Computed values

| Crystal | Space group | Case | Functional | Remark | Result |
|---|---|---|---|---|---|
| clean Si(111)-2×2 with adatoms | - | band of the bend of SiH bonded to four Si (2 modes per cell) at the reacting site after the step BH3(g) → BH2* + H* (at an adatom and the nearest rest atom (bare Si and bare Si)), lateral cell size 1.5 nm² | DFT-PBEsol | not checked against measurements; the product may have lower forms | per-cell infrared absorption intensity for light polarized normal to the surface 0.0 km/mol |
| rutile tin dioxide | No. 136 | v$_{O}$–v$_{Sn}$ center, charge -1, spin 1/2, about C1 symmetry, nucleus: O with 3 Sn at 2.07 to 2.08 Å, 2.63 Å from the atom with the most spin | r2SCAN on HSE06 geometries | - | ¹⁷O quadrupole coupling constant 5.26 MHz; spin density integrated over the atom's Voronoi cell 0.080 electrons |
| tantalum trialuminide | No. 139 | D022 structure, in shear on (010) along [100], other stresses relaxed | DFT-PBEsol | - | shear component of the Cauchy stress at an imposed shear strain of 1.4% 1.97 GPa; shear component of the Cauchy stress at an imposed shear strain of 3.5% 4.90 GPa; shear component of the Cauchy stress at an imposed shear strain of 7% 9.58 GPa; shear component of the Cauchy stress at an imposed shear strain of 10.5% 13.8 GPa; shear component of the Cauchy stress at an imposed shear strain of 14% 17.5 GPa; shear component of the Cauchy stress at an imposed shear strain of 17.5% 20.5 GPa |
| a free-standing (101) film of 7 cation layers cut from monoclinic (P21/c) Hf0.5Zr0.5O2 | - | Hf and Zr in alternate planes, bare | PBEsol on r2SCAN+rVV10 geometries | not checked against measurements | surface energy γ (mean of both faces) 1.68 J/m²; energy above the bulk monoclinic (P21/c) polymorph 617.8 meV per cation; absolute vacuum-level difference between the two surfaces 0.02 eV |
| N on O's site with added F near the interface of amorphous Al2O3 on amorphous InGaZnO4 | - | 6.5 Å into the amorphous InGaZnO4 from interface 1 | HISS | one site in one model; a metastable level in HSE06; the same calculation in HSE06 missed its lab check | ε(-1/-2) − E$_{VBM}$, a-InGaZnO$_{4}$ 2.46 eV |
| nickel monoaluminide | No. 221 | freestanding 0.43 nm thick membrane with (100) surface orientation, made, 3 atomic layers, symmetric Al termination | PBEsol on rescaled r2SCAN geometries | this method missed its lab check on elements' work functions | WF 4.17 eV |
| an isolated pair of neutral Ar and La atoms | - | lowest electronic state found, relative to the separate atoms | scalar-relativistic r2SCAN | not checked against measurements; r2SCAN's free La atom has a configuration that isn't the lowest in CCSD(T) | pair interaction energy at an interatomic distance of 1.6 Å 21.00 eV; pair interaction energy at an interatomic distance of 1.8 Å 10.77 eV; pair interaction energy at an interatomic distance of 2 Å 5.513 eV; pair interaction energy at an interatomic distance of 2.2 Å 2.763 eV; pair interaction energy at an interatomic distance of 2.4 Å 1.297 eV; pair interaction energy at an interatomic distance of 2.6 Å 0.593 eV |
| the gas-phase reaction GaCp3 + H2O → GaCp2(OH) + CpH | - | - | transition-state theory on CCSD(T)//PBE0-D3(BJ) | not checked against measurements; the barrier from the reactants' complex may be much higher | decadic logarithm of the rate per molecule (s⁻¹) at T = 200 °C with 100 Pa of the co-reactant -0.1; decadic logarithm of the rate per molecule (s⁻¹) at T = 300 °C with 100 Pa of the co-reactant 0.2; decadic logarithm of the rate per molecule (s⁻¹) at T = 400 °C with 100 Pa of the co-reactant 0.5 |
| gas-phase decomposition of the TiF$_{2}$(OH)$_{2}$⁻ anion to OH⁻ and neutral TiF$_{2}$(OH) | - | - | ωB97M-V//ωB97X-D3(BJ) | not checked against measurements | ΔE$_{diss}$(0 K) 3.73 eV |
| bare TiN(100) | - | surface Ti atom (bonded to 5 N, and to Cl of the adsorbate; 0.1 Å below the adsorbate-free surface's top heavy atom; one of 3 alike) beside reacted Si(nPr)Cl3 (split into C3H7Cl2Si (on Ti) and Cl (on Ti)), coverage 0.86 per nm² | r2SCAN+rVV10 | other products may be lower | minimum bond distance r$_{min}$(Ti–N) 2.05 Å; longest Ti-N bond distance 2.13 Å; Ti–Cl(ads) bond length 2.74 Å |
| aqueous wet-etch step in which H$_{3}$PO$_{4}$ breaks the Si-Cl bond of Si(SiH$_{3}$)$_{3}$-Cl (a cluster model for silicon previously etched with a halogen) | - | 3 additional explicit water molecules, 1 M etchant, associative mechanism | PBE0-D3(BJ)/SMD//B3LYP-D4 | this method missed its lab check; no saddle was found, so a constrained structure stands in for it | Gibbs energy of the Si–Cl cleavage transition state (TS2) at 25 °C measured from the reactants at infinite separation 73.1 kJ mol⁻¹ |
| a-In-Ga-O (cation ratio In:Ga = 2:1) | - | O atom (bonded to 2 In and 1 Ga; 3.17 Å from the defect) at an O vacancy holding one H (charge -1; as H on metal; the missing O was bonded to 2 In and 1 Ga; nearest metals In at 1.4 Å, In at 1.9 Å, Ga at 2.2 Å, In at 3.4 Å and In at 3.4 Å) | DFT-r2SCAN | not checked against measurements; a learned potential made the glass; metals trap two of the electrons, and in HSE06 such forms are almost never as stable as charge +1; without the cell's charged background, about 0.2 eV higher per unit of positive charge; with the core hole its sign may differ | O 1s XPS binding energy shift (initial-state approximation) referenced to the mean of all O sites in the defect-free film -0.51 eV; initial-state contribution to the O 1s binding energy shift, referenced to the same atom with no defect present -0.15 eV |
| pristine W(110) | - | Mo(CO)6 adsorbed on a full inhibitor layer of 3-hexyne (bound by hexyne → C6H9* + ½ H2; 3.4 per nm²), less one molecule per cell,, lateral cell area: 1.48 nm² | r2SCAN+rVV10 | not checked against measurements; the adsorbed molecule has taken so much charge that it has all but reacted | molecular E$_{ads}$, negative for exothermic adsorption -4.04 eV |
| titanium monosilicide | No. 62 | randomly distributed substitutional Si on Ti sites, c = 12.0/100 per lattice site, or 24% relative to Ti sites only | DFT-PBEsol | the lattice partly rebuilt itself on relaxing | minimum Ti–Ti nearest-neighbor distance 2.89 Å; minimum Ti–Si nearest-neighbor distance 2.44 Å; minimum Si–Si nearest-neighbor distance 2.27 Å |
| [Zn(C$_{3}$H$_{6}$NO$_{3}$)(H$_{2}$O)$_{4}$]⁺(aq) | - | octahedral, singlet, ligand bound by 1 amine N and 1 carboxyl O, protonated at alcohol O; ligand, in any protonation state: L-serinate | ωB97M-V/SMD//B3LYP-D4 with no outer waters | - | Wiberg bond index (WBI) for Zn–O(carboxyl) 0.13; Wiberg bond index (WBI) for Zn–N(amine) 0.15; lowest Zn–O(H2O) WBI 0.09; largest Zn–O(water) Wiberg bond index 0.11 |
| Co(C$_{2}$H$_{5}$)Cl* + H* → CoCl* + C$_{2}$H$_{6}$* on Co(0001) | - | - | harmonic transition-state theory on r2SCAN+rVV10//rev-vdW-DF2 | the same calculation in rev-vdW-DF2 missed its lab check on barriers; the saddle is only one stage's, and another may be higher; DFT didn't follow the whole path | 200 °C forward rate constant per site at unit coverages, log10(k/s⁻¹) 3.3; 300 °C forward rate constant per site at unit coverages, log10(k/s⁻¹) 5.1; 400 °C forward rate constant per site at unit coverages, log10(k/s⁻¹) 6.4; log10 of the site-normalized backward rate constant in s⁻¹ at unit coverages, 300 °C 5.9 |
| clean monoclinic HfO$_{2}$(001) slab | - | surface O atom (bonded to 2 Hf; 0.3 Å below the surface's top heavy atom; one of 8 alike) | r2SCAN ΔSCF on r2SCAN+rVV10 geometries | its lab check passed, but had no case like this; the surface is metastable, as it has a lower form | oxygen 1s ionisation energy referred to the vacuum level and calibrated against one measured line 535.15 eV; O 1s chemical shift referenced to the substrate's own O 1s line -0.90 eV; initial-state O 1s chemical shift referenced to the substrate signal -0.88 eV; final-state term of ΔE$_{B}$(O 1s) relative to the substrate peak -0.02 eV |
| Ir in place of Al at the IrAl(110) / TaN(0001) (WC-type, Ta-terminated) coincidence interface | - | most stable site, antisite density one per 1.14 nm², cells matched 9:16 at the surfaces, in-plane twist 5.9°, TaN strains -0.4% and -4.2% | DFT-r2SCAN | an idealized interface, with no sites tried inside the TaN | distance from the Ir antisite atom to the nearest Ta atom 2.53 Å; d$_{min}$(Ir-Ir) from the antisite atom 2.65 Å; distance from the Ir antisite atom to the nearest Al atom 2.85 Å; Bader atomic charge, Ir antisite atom -0.83 e; Voronoi volume of the Ir antisite 15.0 Å³ |
| rhodium metal | No. 225 | cleavage along a (111) plane doped with Li at Rh sites, Li at the cleaved surface after relaxation, Li areal density 4.0 nm⁻², i.e. 1 per 4 in-plane primitive cells, uncharged cell, interlayer spacing 2.19 Å at the cut | DFT-r2SCAN | - | q$_{Bader}$(Li) 0.86 e; minimum Li-Rh distance 2.701 Å; vertical position of Li with respect to the outermost host atom (positive outward) 0.27 Å |
| GaEt3 adsorbed on Ge(100)-(2×1), with one H on each dimer atom | - | molecular adsorbate, areal density 0.78 nm⁻² | r2SCAN+rVV10 | not checked against measurements | E$_{slab}$+ads − E$_{slab}$ − E$_{ads}$,free -0.68 eV |
| the reaction Ir(C2H4)2(Cp)* → Ir(cyclo[CCHCHCHCH])(C2H4)2* + H* on Ir(111) | - | - | r2SCAN+rVV10//rev-vdW-DF2 | the same calculation in rev-vdW-DF2 missed its lab check; the barrier may be too low, as DFT didn't follow the whole path; no saddle, as the path falls straight to the products | top of the proposed energy profile, referenced to the adsorbed reactant 0.12 eV; top of the proposed energy profile, with the gas-phase reactant as the zero of energy -1.27 eV |
| one H atom captured by and sitting in an O vacancy of amorphous InGaZnO$_{4}$ | - | q = -1, d(H–Ga) = 1.61 Å, d(H–Zn) = 2.02 Å, d$_{min}$(H···O) = 2.74 Å | DFT-r2SCAN | a learned potential made the glass; this method's wavenumbers just missed their lab check | highest-frequency H vibrational mode (harmonic) 1714 cm⁻¹; Q$_{B}$(H) -0.45 e |
| perovskite SrHfO3 | - | (001) film at +3% biaxial strain, space group Pnma | r2SCAN+rVV10 | not checked against measurements | O contribution to the valence band maximum 0.95; CBM Hf fraction 0.81; CBM Sr fraction 0.13; CBM O fraction 0.06 |
| the gas-phase dissociative ionization e⁻ + C3F3 → CFCCF + F⁺ + 2 e⁻ | - | parent molecule: trifluoropropargyl radical | B2GP-PLYP-D3(BJ)//ωB97X-D3(BJ) | not checked against measurements; a ground state's spin is unsure | thermochemical threshold E$_{th}$(0 K) 21.93 eV |
| CH3CH2I adsorbed on Cu(111) | - | - | optB88-vdW//rev-vdW-DF2 | the same calculation in rev-vdW-DF2 missed its lab check | chemisorption or physisorption energy (negative if bound) -0.72 eV; ΔE$_{form}$ with CH$_{4}$, HI and H$_{2}$ gases as the energy reference 0.48 eV |
| anatase TiO$_{2}$(101) fluorinated to 10.3 F per nm² | - | ligand transfer F* + SiCl4 → Cl* + SiFCl3, which hands Cl to a top Ti atom (originally bonded to 4 O and 2 F), lateral cell area of 1.16 nm² | transition-state theory on r2SCAN+rVV10 | this method missed its lab check on barriers | log10 of the rate per empty site in s⁻¹ for gas-phase reactant at 1 Torr crossing the barrier at 150 °C -12.0; log10 of the rate per empty site in s⁻¹ for gas-phase reactant at 1 Torr crossing the barrier at 250 °C -9.6; log10 of the rate per empty site in s⁻¹ for gas-phase reactant at 1 Torr crossing the barrier at 350 °C -7.9; log10 of the rate coefficient in s⁻¹ for crossing the activation barrier from the adsorbed state, 150 °C -4.7; log10 of the rate coefficient in s⁻¹ for crossing the activation barrier from the adsorbed state, 250 °C -1.6; log10 of the rate coefficient in s⁻¹ for crossing the activation barrier from the adsorbed state, 350 °C 0.5 |
| Y-for-Ta substitution in amorphous Ta$_{2}$N | - | averaged over sites | RPBE on r2SCAN geometries | not checked against measurements; a learned potential made the glass; only 2 sites gave a value; sites were chosen for an easy hop of the host's atom | defect-pair binding energy with a neighbouring V_Ta (positive: attractive, negative: repulsive) 1.37 eV |
| otherwise H-saturated Si(001)(2×1) | - | reaction Cl* + H* → HCl(g) (recombinative desorption) at neighbouring atoms of two dimers in one row (Si-Cl and Sn-H), 2.36 nm² slab cell | RPBE//r2SCAN+rVV10 | r2SCAN+rVV10 missed its lab check on barriers; the saddle may be that of another motion | ΔE‡ 1.92 eV; reverse activation energy from the adsorbed products 0.02 eV; effective energy barrier including the desorption step (largest climb from any state to any later state) 1.92 eV |
| gaseous SiHFCl2⁻ | - | doublet, anion of: dichlorofluorosilane | ωB97X-D3(BJ) | - | internuclear separation R(Si–H) 1.492 Å; internuclear separation R(Si–F) 1.633 Å; Si–Cl distance (center to ligand) 2.276 Å; ∠Cl–Si–Cl 163 °; ∠Cl–Si–F 95 °; ∠Cl–Si–H 95 ° |
| argutite (germania) | - | Si$_{O}$ center | DD-RSH-CAM | the host's gap may be too wide | ε(2+/4+) − E$_{v}$ 3.44 eV; E$_{c}$ − ε(2+/4+) 1.79 eV; ε(0/2+) − E$_{v}$ 4.39 eV; E$_{c}$ − ε(0/2+) 0.85 eV |
| Hacac/Mo(321) | - | Hacac: acetylacetone (enol) | detailed balance with unit sticking on rev-vdW-DF2 | this method missed its lab check on binding energies | log10(k$_{des}$/s⁻¹) at 200 °C -11.5; log10(k$_{des}$/s⁻¹) at 300 °C -6.3; log10(k$_{des}$/s⁻¹) at 400 °C -2.6 |
| clean Y$_{2}$O$_{3}$(111), bixbyite (D5_3) structure | - | reaction YCl3(PMe3)* + 3 H* (on O) → Y vacancy holding 3 H + YCl3(PMe3)(g) at a top Y atom (originally bonded to 5 O), lateral cell area of 1.94 nm² | ωB97M-V//r2SCAN+rVV10 | not checked against measurements; a state may be metastable | etch product desorption energy 7.10 eV |